r2SCAN on HSE06 geometries run on tetragonal TiSrO3 (I4/mcm), vacancy on the Sr sublattice, charge -1, spin 1/2, about C1 symmetry, nucleus: Sr with 12 O at 2.62 to 2.87 Å, 2.72 Å from the atom with the most spin (remark: this charge is never the stable one; some of the distortion may be the host's own; the isotropic part lacks core polarization) finished: isotropic ⁸⁷Sr hyperfine coupling a = 3.03 MHz, axial ⁸⁷Sr hyperfine coupling b (A∥ = a + 2b) = -0.03 MHz